Formula & Method & Remark & lg(k/s⁻¹) at 300 °C in 100 Pa of N2 \\
\hline
the gas-phase reaction Al(CH3CH(CH2)CH3)3 → AlH(CH3CH(CH2)CH3)2 + CH3C(CH2)CH3 & transition-state theory on r2SCAN-D4//PBE0-D3(BJ) with Lindemann falloff & the same calculation in ωB97M-V missed its lab check on main-group rates; the saddle lies below the separated products & 5.4 \\